## Tl<sub>2</sub>Cu<sub>2</sub>SnS<sub>4</sub> [Ibam], gap: HSE06, wavelength: 589, thickness: 500
an independent-particle absorption spectrum (r2SCAN, shifted to HSE06's gap) results
theoretical optical absorption edge minus bandgap: 0.68 eV
difference in optical absorption threshold between polarizations: 0.12 eV
α(589 nm): 10.12 per μm
theoretical maximum solar cell efficiency for a film 500 nm thick: 14.5 %
real part of the complex refractive index at 589 nm: 3.56
birefringence at a wavelength of 589 nm: 0.311

## As2O3 [Fdd2], gap: HSE06, wavelength: 589, thickness: 500
an independent-particle absorption spectrum (r2SCAN+rVV10, shifted to HSE06's gap) results
theoretical optical absorption edge minus bandgap: 0.16 eV
difference in optical absorption threshold between polarizations: 0.12 eV
α(589 nm): 0.00 per μm
theoretical maximum solar cell efficiency for a film 500 nm thick: 0.0 %
real part of the complex refractive index at 589 nm: 1.99
birefringence at a wavelength of 589 nm: 0.096
measured: As2O3 (claudetite, P21/c): size of the birefringence 0.14 (greatest minus least index); As2O3 (cubic (arsenolite), Fd-3m): refractive index 1.755 (single crystal, at 589 nm)

## SrCu<sub>2</sub>O<sub>3</sub> [Cmmm], gap: own, wavelength: 589, thickness: 500
r2SCAN results
theoretical optical absorption edge minus bandgap: 0.32 eV
theoretical Kane parameter E<sub>p</sub> for the transition across the lowest direct bandgap: 1.16 eV
birefringence at a wavelength of 589 nm: 1.269

## AcTeBr [Pnma], gap: HSE06, wavelength: 589, thickness: 500
an independent-particle absorption spectrum (r2SCAN+D4, shifted to HSE06's gap) results
theoretical optical absorption edge minus bandgap: 0.84 eV
difference in optical absorption threshold between polarizations: 0.71 eV
α(589 nm): 0.08 per μm
theoretical maximum solar cell efficiency for a film 500 nm thick: 9.0 %
real part of the complex refractive index at 589 nm: 2.75
birefringence at a wavelength of 589 nm: 0.120

## GaTaO4 [Cmmm], gap: HSE06, wavelength: 589, thickness: 500
an independent-particle absorption spectrum (r2SCAN, shifted to HSE06's gap) results
theoretical optical absorption edge minus bandgap: 0.64 eV
difference in optical absorption threshold between polarizations: 0.61 eV
α(589 nm): 0.00 per μm
theoretical maximum solar cell efficiency for a film 500 nm thick: 0.0 %
real part of the complex refractive index at 589 nm: 2.14
birefringence at a wavelength of 589 nm: 0.183

## Li<sub>6</sub>Mn<sub>3</sub>Sn<sub>5</sub>O<sub>16</sub> [Pc], gap: HSE06, wavelength: 589, thickness: 500
an independent-particle absorption spectrum (r2SCAN+U, shifted to HSE06's gap) results
theoretical optical absorption edge minus bandgap: 1.15 eV
real part of the complex refractive index at 589 nm: 1.92
birefringence at a wavelength of 589 nm: 0.102

## orthorhombic LuAlO<sub>3</sub>, gap: G0W0, wavelength: 589, thickness: 500
an independent-particle absorption spectrum (r2SCAN, shifted to G0W0's gap) results
theoretical optical absorption edge minus bandgap: 0.04 eV
real part of the complex refractive index at 589 nm: 1.89
birefringence at a wavelength of 589 nm: 0.029
measured: refractive index 1.94 (298 K, Ce-activated)

## Sc(SO<sub>4</sub>)Br [C2/c], gap: HSE06, wavelength: 589, thickness: 500
an independent-particle absorption spectrum (r2SCAN+rVV10, shifted to HSE06's gap) results
theoretical optical absorption edge minus bandgap: 0.04 eV
real part of the complex refractive index at 589 nm: 1.82
birefringence at a wavelength of 589 nm: 0.186

## KAlTiO<sub>4</sub> [P-3], gap: HSE06, wavelength: 589, thickness: 500
an independent-particle absorption spectrum (r2SCAN, shifted to HSE06's gap) results
theoretical optical absorption edge minus bandgap: 0.13 eV
real part of the complex refractive index at 589 nm: 1.71
birefringence at a wavelength of 589 nm: 0.012

## La<sub>2</sub>InSe<sub>4</sub>Cl [Pbam], gap: HSE06, wavelength: 589, thickness: 500
an independent-particle absorption spectrum (r2SCAN+rVV10, shifted to HSE06's gap) results
theoretical optical absorption edge minus bandgap: 0.25 eV
difference in optical absorption threshold between polarizations: 0.28 eV
α(589 nm): 3.38 per μm
theoretical maximum solar cell efficiency for a film 500 nm thick: 22.1 %
real part of the complex refractive index at 589 nm: 3.30
birefringence at a wavelength of 589 nm: 0.115

## RbRuBr<sub>6</sub> [R-3m], gap: HSE06, wavelength: 589, thickness: 500
an independent-particle absorption spectrum (r2SCAN+rVV10, shifted to HSE06's gap) results
theoretical optical absorption edge minus bandgap: 0.25 eV
difference in optical absorption threshold between polarizations: 0.11 eV
α(589 nm): 26.55 per μm
theoretical maximum solar cell efficiency for a film 500 nm thick: 21.5 %
real part of the complex refractive index at 589 nm: 1.97
birefringence at a wavelength of 589 nm: 0.594

## Lu<sub>2</sub>TaO<sub>4</sub>(AsO<sub>4</sub>) [I-4], gap: HSE06, wavelength: 589, thickness: 500
an independent-particle absorption spectrum (r2SCAN, shifted to HSE06's gap) results
theoretical optical absorption edge minus bandgap: 0.14 eV
real part of the complex refractive index at 589 nm: 2.02
birefringence at a wavelength of 589 nm: 0.073

## CsNa<sub>2</sub>BP<sub>2</sub> [I4/mmm], gap: HSE06, wavelength: 589, thickness: 500
an independent-particle absorption spectrum (r2SCAN, shifted to HSE06's gap) results
theoretical optical absorption edge minus bandgap: 0.23 eV
difference in optical absorption threshold between polarizations: 0.16 eV
α(589 nm): 0.00 per μm
theoretical maximum solar cell efficiency for a film 500 nm thick: 5.2 %
real part of the complex refractive index at 589 nm: 2.45
birefringence at a wavelength of 589 nm: 0.991

## alpha-La<sub>2</sub>S<sub>3</sub>, gap: G0W0, wavelength: 589, thickness: 500
an independent-particle absorption spectrum (r2SCAN, shifted to G0W0's gap) results
theoretical optical absorption edge minus bandgap: 0.73 eV

## LiSbS<sub>2</sub> [Pnma], gap: HSE06, wavelength: 589, thickness: 500
an independent-particle absorption spectrum (r2SCAN+D4, shifted to HSE06's gap) results
theoretical optical absorption edge minus bandgap: 0.08 eV
difference in optical absorption threshold between polarizations: 0.29 eV
α(589 nm): 0.00 per μm
theoretical maximum solar cell efficiency for a film 500 nm thick: 12.7 %

## Na<sub>2</sub>ZrWN<sub>4</sub> [I-4], gap: HSE06, wavelength: 589, thickness: 500
an independent-particle absorption spectrum (r2SCAN, shifted to HSE06's gap) results
theoretical optical absorption edge minus bandgap: 0.12 eV
difference in optical absorption threshold between polarizations: 0.00 eV
α(589 nm): 0.00 per μm
theoretical maximum solar cell efficiency for a film 500 nm thick: 0.3 %
real part of the complex refractive index at 589 nm: 2.42
birefringence at a wavelength of 589 nm: 0.119